P2 Ru1 Zr1 (P2₁, No. 4) by a learned potential, on a structure that the potential relaxed and DFT didn't → MLIP-relaxed volume (no DFT relaxation) 15.45 Å³ per atom, energy of formation ΔE_f from a machine-learned interatomic potential at the geometry optimized with that potential rather than DFT -0.822 eV/atom, ΔE_MLIP vs. competing phases (MLIP-relaxed, not DFT-relaxed) 270 meV atom⁻¹
Be8 Co5 Cu3 (Pm3̄m, No. 221) by DFT (PBEsol) → density 6.63 g/cm3, energy relative to competing phases 16 meV atom⁻¹, total density of states (TDOS) at E_F 0.29 per eV per atom
Cu5TeS4 (P-3m1) by HSE06+D3 → maximum atomic magnetic moment μ_max 0.09 Bohr magnetons, J_s 0.00 T
BaFe2O3(OH)2·9H2O (P-1) by r2SCAN+U+rVV10 → density 2.59 g/cm3, energy relative to competing phases 41 meV atom⁻¹
C2 La2 Rh3 (Cmmm, No. 65) by r2SCAN meta-GGA → mean atomic volume 18.3 Å³ per atom
Al4 Cu1 Fe3 (I4/mmm, No. 139) by DFT (PBEsol) → density 5.99 g/cm3, energy relative to competing phases -1 meV atom⁻¹, total density of states (TDOS) at E_F 0.74 per eV per atom
Ir1 Mg1 O6 Sr2 (I4/m, No. 87) by HSE06 hybrid DFT → mean atomic volume 12.2 Å³ per atom
Ag2 S3 Sn1 Zn1 (C2, No. 5) by r2SCAN+rVV10 → calculated energy gap 1.11 eV
O5 Se1 Zr3 (R3̄m, No. 166) by r2SCAN+rVV10 → E_f -3.38 eV/atom
Au2InSn2Si3 (P-3m1) by r2SCAN meta-GGA → mean atomic volume 23.1 Å³ per atom
Mo1 N5 Nb1 Zr1 (P1̄, No. 2), nonmagnetic calculation by r2SCAN meta-GGA → calculated smallest valence-to-conduction band separation at the same k-point 1.48 eV
Fe1 Hf2 N5 Zr1 (C2/m, No. 12) by r2SCAN meta-GGA → mean atomic volume 12.7 Å³ per atom
Ag2 Be1 F6 (P2/c, No. 13) by r2SCAN meta-GGA → bulk modulus B 59 GPa
As2 Ir1 Mg1 Se6 (P2₁, No. 4) by r2SCAN+rVV10 → mean atomic volume 21.5 Å³ per atom
Ba3 Mo1 S6 (P1, No. 1) by r2SCAN meta-GGA → E_f -1.69 eV/atom
AlB2-type MnB₂ by r2SCAN meta-GGA → E_f -0.34 eV/atom [experiment: formation enthalpy -94.2 kJ/mol (298 K)]
PtZrO4 (P21/c) by r2SCAN meta-GGA → magnetization M 0.00 Bohr magnetons per atom
Ba2 Mo2 N4 Sn1 (P1, No. 1) by r2SCAN meta-GGA → mean atomic volume 20.6 Å³ per atom
As4 Br2 Hg3 O12 (P1̄, No. 2) by r2SCAN+rVV10 → mean atomic volume 15.6 Å³ per atom
Te6 Ti5 (R3̄, No. 148) by r2SCAN+rVV10 (remark: the magnetic order is undecided) → maximum atomic magnetic moment μ_max 1.10 Bohr magnetons, J_s 0.17 T, magnitude of the spin polarisation P at the Fermi energy 11 %
Ag3InGeO5 (Cmcm) by r2SCAN meta-GGA → density 7.22 g/cm3, energy relative to competing phases 41 meV atom⁻¹, cohesive energy 3.96 eV/atom, total density of states (TDOS) at E_F 0.05 per eV per atom
Cr1 O6 Ru1 Sr2 (Fm3̄m, No. 225) by r2SCAN meta-GGA → density 6.01 g/cm3, cohesive energy 5.45 eV/atom
HgReO3 (Pn-3) by r2SCAN+rVV10 → density 10.43 g/cm3, energy relative to competing phases 251 meV atom⁻¹, cohesive energy 4.63 eV/atom, total density of states (TDOS) at E_F 0.51 per eV per atom
Mn1 Se2 (Pnnm, No. 58) by r2SCAN meta-GGA → maximum atomic magnetic moment μ_max 4.31 Bohr magnetons, J_s 0.00 T, energetic preference for ferromagnetism over the lowest-lying alternative ordering -86 meV per magnetic atom [experiment: Mn1 Se2 (P-3m1): saturation moment per atom 1.3 μB (monolayer, film, approximate, MBE-grown on GaSe-seeded GaAs); Mn1 Se2 (pyrite, Pa-3): ordered moment 5 μB (for Mn)]